First-principles data

At the r2SCAN ΔSCF on r2SCAN+rVV10 geometries level, a surface Zr atom (bonded to 6 O, and to O of the adsorbate; 1.6 Å below the adsorbate-free surface's top heavy atom) beside intact adsorbed Mo(CO)6 on ZrO2(-111) (monoclinic, hydroxylated, bridging OH at 4.5 nm⁻²) (coverage 0.75 per nm²) (remark: its lab check passed, but had no case like this; less sure for a transition metal in a compound) shows a core-level Zr 3d5/2 binding-energy shift (relative to the substrate's own line) of -0.20 eV, an initial-state part of the Zr 3d5/2 shift (relative to the substrate's own line) of -0.28 eV and a final-state (screening) part of the Zr 3d5/2 shift (relative to the substrate's own line) of 0.08 eV.